Crystal  Space group  Case  Functional  Remark  Formation energy [eV]
InAl5P6  P3m1, trigonal  neutral vacancy on the Al sublattice (site 1 of 5), 48-atom cell, from the pure elements  rSCAN  doubtful: it includes the strain energy of another functional's geometry  5.06
B2 RuAl  Pm-3m  neutral B interstitial, 32-atom cell, Al-rich  PET-OMAD-S (machine-learned potential)  -  0.90
TaWN2  Imm2, orthorhombic  neutral vacancy on the W sublattice, 32-atom cell, from the pure elements  SevenNet-l3i5 (machine-learned potential)  -  -0.68
CdHg2Zn2Te5  Imm2  neutral Hg interstitial, 30-atom cell, from the pure elements  MACE-MPA-0 (machine-learned potential)  doubtful  1.24
CdZnSSe  R3m  neutral S vacancy, 28-atom cell, from the pure elements  PBE  doubtful: it includes the strain energy of another functional's geometry  2.00
HfMoAs2  Imm2, orthorhombic  neutral vacancy on the As sublattice (next to 4 Hf and 2 Mo), 36-atom cell, from the pure elements  WC  doubtful: it includes the strain energy of another functional's geometry  3.52
LaAlO3  I4/mcm  neutral O vacancy (site 1 of 2), 40-atom cell, from the pure elements  PBE  -  6.15
Ti5Ge3  P63/mcm  neutral C interstitial, 32-atom cell, Ti-rich  MS2  doubtful: it includes the strain energy of another functional's geometry  -2.03